r2SCAN0 gives ordered PbS0.5Se0.25Te0.25(11-20) in R3m, rhombohedral (t_film = 4.4 Å) an ionization energy of 5.7 eV.
r2SCAN+D3(BJ) predicts that ordered TaW0.5Mo0.5P2 in Amm2, orthorhombic has a density of states within about 0.4 eV of the Fermi level of 0.326 states/eV per atom.
r²SCAN predicts that FeCo2(11-20) in P-6m2, hexagonal (t_film = 3.7 Å) has a magnetic moment of 2.3 μB per atom.
PBE0@PBE gives NaLiNb2O6 in R3 a computed widest gap near the Fermi level of 5.834 eV and a computed gap between filled and empty levels of 5.834 eV.
GGA-PBEsol gives TiSiO4(100) in Cmmm, orthorhombic (t_film = 9.4 Å) a surface energy of 1.1 J/m².
r²SCAN gives a silicon-for-arsenic substitution (site 1 of 3) in B4As3Sb in Cm, monoclinic (16.7% Si-doped) a lattice constant a of 11.52 Å, a lattice constant b of 3.448 Å, a lattice constant c of 5.988 Å, a mean distance from the doped site to its 4 nearest neighbours of 2.041 Å and a change in volume per atom of -0.974 %.
PBE0 gives laitakarite (Bi4Se3) in R-3m a computed widest gap near the Fermi level of 0.781 eV and a computed gap between filled and empty levels of 0.781 eV.
PBE+D3(BJ) gives a 2D form of Sb2S3 in C2/m, monoclinic (1L) an ionization energy of 6.1 eV.